Calculations on monoclinic Al3AgCu2S6 (C2) with SevenNet-l3i5 (machine-learned potential) yield a shear modulus (Hill average) of 26.08 GPa, a Young's modulus (Hill average) of 70.17 GPa, a highest zone-centre vibration of the computed cell of 427.9 cm⁻¹, an energy of mixing from CuAlS2 and AgAlS2 in the P-4m2 structure of 13.18 meV/atom, a Poisson's ratio (Hill average) of 0.345 and a longitudinal speed of sound in a polycrystal of 5.551 km/s.
With PET-MAD-S 1.6 (machine-learned potential), we obtain for hexagonal Ga3RhZr3Ge2 (P-62m) a shear modulus (Hill average) of 44.95 GPa, a Young's modulus (Hill average) of 121.1 GPa, an elastic constant C11 of 171.5 GPa, an elastic constant C12 of 99.59 GPa, an elastic constant C13 of 111.1 GPa and an elastic constant C33 of 206.9 GPa.
With MACE-MPA-0 (machine-learned potential), we obtain for MgNiO2 (I41/amd) (remark: not the ground state) a shear modulus (Hill average) of 96.26 GPa, a Young's modulus (Hill average) of 239.7 GPa, an elastic constant C11 of 259.4 GPa, an elastic constant C12 of 97.84 GPa, an elastic constant C13 of 103.5 GPa and an elastic constant C33 of 282.7 GPa.
With PET-MAD-S 1.6 (machine-learned potential), we obtain for tetragonal ZnAuMg2Ba (I4mm) a shear modulus (Hill average) of 15.46 GPa, a Young's modulus (Hill average) of 41.14 GPa, an elastic constant C11 of 53.09 GPa, an elastic constant C12 of 32.70 GPa, an elastic constant C13 of 34.78 GPa and an elastic constant C33 of 53.37 GPa.
With SevenNet-0 (machine-learned potential), we obtain for rhombohedral CuSiAsS (R3m) a shear modulus (Hill average) of 23.02 GPa, a Young's modulus (Hill average) of 62.14 GPa, an elastic constant C11 of 105.8 GPa, an elastic constant C12 of 60.54 GPa, an elastic constant C13 of 44.24 GPa and an elastic constant C33 of 111.3 GPa.
With DFT (PBEsol), we obtain for tetragonal Al6As5Sb (P-4m2) a shear modulus (Hill average) of 37.05 GPa, a Young's modulus (Hill average) of 94.19 GPa, an elastic constant C11 of 125.9 GPa, an elastic constant C12 of 28.73 GPa and an elastic constant C13 of 51.81 GPa.
Calculations on monoclinic ZnCd3S3Te (Pm) with MACE-MPA-0+D3(BJ) (machine-learned potential) yield a shear modulus (Hill average) of 15.21 GPa, a Young's modulus (Hill average) of 41.75 GPa, a Poisson's ratio (Hill average) of 0.372, a longitudinal speed of sound in a polycrystal of 3.858 km/s, a transverse speed of sound in a polycrystal of 1.741 km/s and an elastic Debye temperature of 197.6 K.
Calculations on triclinic N4I3BrCl4 (P-1) with HSE06+D3(BJ) yield a shear modulus (Hill average) of 3.62 GPa, a Young's modulus (Hill average) of 9.05 GPa, a highest zone-centre vibration of the computed cell of 2464 cm⁻¹, an energy of mixing from NBrCl and NICl in the P-1 structure of 2.034 meV/atom and a Poisson's ratio (Hill average) of 0.251.